At the PBE level, SiGe (P63/mmc) (remark: doubtful: it includes the strain energy of another functional's geometry) shows an energy relative to the R3 structure of 319.0 meV/atom.